At the SevenNet-l3i5 (machine-learned potential) level, tetragonal HfCoSi (hafnium cobalt silicide) (space group P4/nmm) shows a Hill-averaged shear modulus GH of 61.02 GPa, a Young's modulus (Voigt–Reuss–Hill average) of 165.5 GPa, an elastic stiffness constant C11 of 254.8 GPa, an elastic stiffness constant C12 of 156.2 GPa, an elastic stiffness constant C13 of 158.1 GPa and an elastic stiffness constant C33 of 270.8 GPa.